Simulation summary

BN [F-43m], C on B's site next to Mg on B's site, charge -1, spin 1/2, about C1 symmetry, nucleus: B with 4 N at 1.54 to 1.57 Å, 2.31 Å from the atom with the most spin by r2SCAN on HSE06 geometries (remark: this charge is never the stable one; in a test radical the isotropic part was over 25% off the all-electron value) => isotropic hyperfine parameter a for ¹¹B 16.0 MHz, dipolar hyperfine coupling T of ¹¹B (A∥ = a_iso + 2T) 1.28 MHz